First-principles data

Compound & Theory & Result \\
\hline
rhombohedral RbLaS₂(101̄4) covered by orthorhombic PtSi(011) & r2SCAN+rVV10 & minimum distance across the interface d_min 2.18 Å; dipole potential step across the interface 2.46 eV \\
α-CdP₂(010) covered by β-Ta₂N(101̄0) & r2SCAN+rVV10 & minimum distance across the interface d_min 2.48 Å; dipole potential step across the interface -0.280 eV \\
hexagonal MgTe(112̄0) covered by fcc Al(111) & r2SCAN+rVV10 & minimum distance across the interface d_min 2.81 Å; dipole potential step across the interface -0.435 eV \\
SiO₂(100) (I4̄2d) covered by cubic SrF₂(110), coincidence cell 3 & r2SCAN+rVV10 & minimum distance across the interface d_min 1.61 Å \\
tetragonal AlInP₂(100) [zincblende (110)] covered by tetragonal MoSi₂(110) & r2SCAN+rVV10 & minimum distance across the interface d_min 2.27 Å; dipole potential step across the interface -0.606 eV \\
tetragonal HfO₂(101) covered by trigonal Ta₂C(0001) & r2SCAN+rVV10 & minimum distance across the interface d_min 2.20 Å; dipole potential step across the interface 0.968 eV \\
tetragonal TlAlF₄(001) covered by trigonal ZrTe₂(0001) & r2SCAN+rVV10 & minimum distance across the interface d_min 3.61 Å; dipole potential step across the interface 0.0696 eV \\
rhombohedral GeSb₂Te₄(0001) covered by trigonal SiO₂(101̄0) & r2SCAN+rVV10 & minimum distance across the interface d_min 1.97 Å \\
cubic K₂O(110) covered by cubic CoGa(110), coincidence cell 3 & r2SCAN+rVV10 & minimum distance across the interface d_min 1.89 Å; dipole potential step across the interface 3.29 eV \\
rhombohedral Sb₂Te₃(0001) covered by tetragonal Fe₂B(001) & r2SCAN+rVV10 & minimum distance across the interface d_min 2.57 Å; dipole potential step across the interface 0.259 eV \\
cubic NaCl(110) covered by CrB-type TaB(010) & r2SCAN+rVV10 & minimum distance across the interface d_min 2.57 Å \\
cubic ZnGa₂O₄(100) covered by tetragonal ZrAl₃(001) & r2SCAN+rVV10 & minimum distance across the interface d_min 1.83 Å; dipole potential step across the interface -0.907 eV \\